CdLaPt in P-62m, no. 189
functional: r2SCAN
charge-current spin polarization Pj (majority spin positive): 0.0 %
smallest unscreened plasma frequency for any polarisation direction: 3.07 eV
largest principal plasma frequency: 4.20 eV
resistivity–MFP product: 16.5 10⁻¹⁶ Ω m²
resistivity × electron MFP, best axis: 11.5 10⁻¹⁶ Ω m²
worst-axis ρλ product: 21.2 10⁻¹⁶ Ω m²

Al8NbW2 in C2/m, no. 12
functional: PBE
charge-current spin polarization Pj (majority spin positive): 0.0 %

SrWO3 in Pm-3m
functional: r2SCAN
charge-current spin polarization Pj (majority spin positive): 0.0 %
smallest unscreened plasma frequency for any polarisation direction: 3.68 eV
largest principal plasma frequency: 3.68 eV
resistivity–MFP product: 19.6 10⁻¹⁶ Ω m²
resistivity × electron MFP, best axis: 19.6 10⁻¹⁶ Ω m²
worst-axis ρλ product: 19.6 10⁻¹⁶ Ω m²

Au3K2 in Immm, no. 71
functional: r2SCAN+rVV10
charge-current spin polarization Pj (majority spin positive): 0.0 %
root mean square Fermi velocity: 9.82 10⁵ m/s
smallest unscreened plasma frequency for any polarisation direction: 2.50 eV
resistivity–MFP product: 26.9 10⁻¹⁶ Ω m²
resistivity × electron MFP, best axis: 20.5 10⁻¹⁶ Ω m²
worst-axis ρλ product: 59.8 10⁻¹⁶ Ω m²

Ir3LaSi2 in P6/mmm, no. 191
functional: r2SCAN
charge-current spin polarization Pj (majority spin positive): 0.0 %

C2LuRh in Amm2, no. 38
functional: r2SCAN+rVV10
charge-current spin polarization Pj (majority spin positive): 0.0 %
root mean square Fermi velocity: 4.69 10⁵ m/s
smallest unscreened plasma frequency for any polarisation direction: 2.10 eV
resistivity–MFP product: 27.8 10⁻¹⁶ Ω m²
resistivity × electron MFP, best axis: 15.1 10⁻¹⁶ Ω m²
worst-axis ρλ product: 53.7 10⁻¹⁶ Ω m²

Ag2CdY2 in I4/mmm, no. 139
functional: PBE
charge-current spin polarization Pj (majority spin positive): 0.0 %

ThAg2 in P6/mmm
functional: r2SCAN
charge-current spin polarization Pj (majority spin positive): 0.0 %

B4RhRuY2 in P21/m, no. 11
functional: PBE
charge-current spin polarization Pj (majority spin positive): 0.0 %

Bi3Ni in Pnma, no. 62
functional: r2SCAN
charge-current spin polarization Pj (majority spin positive): 0.0 %
smallest unscreened plasma frequency for any polarisation direction: 2.09 eV
largest principal plasma frequency: 4.40 eV
resistivity–MFP product: 23.5 10⁻¹⁶ Ω m²
resistivity × electron MFP, best axis: 12.9 10⁻¹⁶ Ω m²
worst-axis ρλ product: 45.6 10⁻¹⁶ Ω m²

Sc2Mo2AlC2N in P63/mmc
functional: r2SCAN
charge-current spin polarization Pj (majority spin positive): 0.0 %
smallest unscreened plasma frequency for any polarisation direction: 0.80 eV
largest principal plasma frequency: 1.66 eV
resistivity–MFP product: 57.2 10⁻¹⁶ Ω m²
resistivity × electron MFP, best axis: 42.3 10⁻¹⁶ Ω m²
worst-axis ρλ product: 194.0 10⁻¹⁶ Ω m²

ScReB2 in Pnma
functional: r2SCAN
charge-current spin polarization Pj (majority spin positive): 0.0 %
smallest unscreened plasma frequency for any polarisation direction: 1.05 eV
largest principal plasma frequency: 1.48 eV
resistivity–MFP product: 86.9 10⁻¹⁶ Ω m²
resistivity × electron MFP, best axis: 73.2 10⁻¹⁶ Ω m²
worst-axis ρλ product: 115.0 10⁻¹⁶ Ω m²

WMoTe2 in P-6
functional: r2SCAN+rVV10
charge-current spin polarization Pj (majority spin positive): 0.0 %
root mean square Fermi velocity: 1.33 10⁵ m/s
smallest unscreened plasma frequency for any polarisation direction: 0.86 eV
resistivity–MFP product: 74.9 10⁻¹⁶ Ω m²
resistivity × electron MFP, best axis: 55.8 10⁻¹⁶ Ω m²
worst-axis ρλ product: 90.5 10⁻¹⁶ Ω m²

Sc3NiC4 in Immm
functional: r2SCAN+rVV10
charge-current spin polarization Pj (majority spin positive): 0.0 %
root mean square Fermi velocity: 3.74 10⁵ m/s
smallest unscreened plasma frequency for any polarisation direction: 1.62 eV
resistivity–MFP product: 27.8 10⁻¹⁶ Ω m²
resistivity × electron MFP, best axis: 18.7 10⁻¹⁶ Ω m²
worst-axis ρλ product: 60.2 10⁻¹⁶ Ω m²

Ac4Au3Rh3Y5 in R3, no. 146
functional: r2SCAN
charge-current spin polarization Pj (majority spin positive): 0.0 %
smallest unscreened plasma frequency for any polarisation direction: 1.53 eV
largest principal plasma frequency: 1.57 eV
resistivity–MFP product: 36.5 10⁻¹⁶ Ω m²
resistivity × electron MFP, best axis: 36.2 10⁻¹⁶ Ω m²
worst-axis ρλ product: 37.2 10⁻¹⁶ Ω m²

AuCaSi in P63/mmc, no. 194
functional: r2SCAN+rVV10
charge-current spin polarization Pj (majority spin positive): -14 %
root mean square Fermi velocity: 7.33 10⁵ m/s
smallest unscreened plasma frequency for any polarisation direction: 3.58 eV
resistivity–MFP product: 15.3 10⁻¹⁶ Ω m²
resistivity × electron MFP, best axis: 13.1 10⁻¹⁶ Ω m²
worst-axis ρλ product: 23.2 10⁻¹⁶ Ω m²

AgHoSb2 in P4/nmm, no. 129
functional: PBEsol
charge-current spin polarization Pj (majority spin positive): 0.0 %
plasma frequency anisotropy (ωp,max − ωp,min): 2.73 eV

NiSc in Cmcm, no. 63
functional: r2SCAN
charge-current spin polarization Pj (majority spin positive): 0.0 %
smallest unscreened plasma frequency for any polarisation direction: 3.11 eV
largest principal plasma frequency: 5.46 eV
resistivity–MFP product: 10.6 10⁻¹⁶ Ω m²
resistivity × electron MFP, best axis: 7.9 10⁻¹⁶ Ω m²
worst-axis ρλ product: 20.0 10⁻¹⁶ Ω m²

Cl4NbO2W in P-1, no. 2
functional: r2SCAN+rVV10
charge-current spin polarization Pj (majority spin positive): 0.0 %
root mean square Fermi velocity: 5.72 10⁵ m/s
smallest unscreened plasma frequency for any polarisation direction: 0.05 eV
resistivity–MFP product: 38.4 10⁻¹⁶ Ω m²
resistivity × electron MFP, best axis: 14.3 10⁻¹⁶ Ω m²
largest principal plasma frequency: 4.67 eV

Au3K2Sb3Sr in P63/mcm, no. 193
functional: r2SCAN+rVV10
charge-current spin polarization Pj (majority spin positive): 0.0 %
root mean square Fermi velocity: 4.50 10⁵ m/s
smallest unscreened plasma frequency for any polarisation direction: 0.69 eV
resistivity–MFP product: 23.0 10⁻¹⁶ Ω m²
resistivity × electron MFP, best axis: 16.1 10⁻¹⁶ Ω m²
worst-axis ρλ product: 179.4 10⁻¹⁶ Ω m²

D88 Si3Zr5
functional: r2SCAN
charge-current spin polarization Pj (majority spin positive): 0.0 %
smallest unscreened plasma frequency for any polarisation direction: 2.42 eV
largest principal plasma frequency: 3.38 eV
resistivity–MFP product: 26.4 10⁻¹⁶ Ω m²
resistivity × electron MFP, best axis: 19.2 10⁻¹⁶ Ω m²
worst-axis ρλ product: 32.5 10⁻¹⁶ Ω m²

CuSr in Cmcm, no. 63
functional: r2SCAN
charge-current spin polarization Pj (majority spin positive): 0.0 %

Ni6HgIn5 in Pmmm
functional: r2SCAN+rVV10
charge-current spin polarization Pj (majority spin positive): 0.0 %
root mean square Fermi velocity: 6.06 10⁵ m/s
smallest unscreened plasma frequency for any polarisation direction: 3.08 eV
resistivity–MFP product: 13.4 10⁻¹⁶ Ω m²
resistivity × electron MFP, best axis: 6.7 10⁻¹⁶ Ω m²
worst-axis ρλ product: 27.8 10⁻¹⁶ Ω m²

Hf2KS4 in P2/m, no. 10
functional: r2SCAN+rVV10
charge-current spin polarization Pj (majority spin positive): 0.0 %
root mean square Fermi velocity: 5.28 10⁵ m/s
smallest unscreened plasma frequency for any polarisation direction: 0.62 eV
resistivity–MFP product: 28.7 10⁻¹⁶ Ω m²
resistivity × electron MFP, best axis: 18.5 10⁻¹⁶ Ω m²
worst-axis ρλ product: 600.8 10⁻¹⁶ Ω m²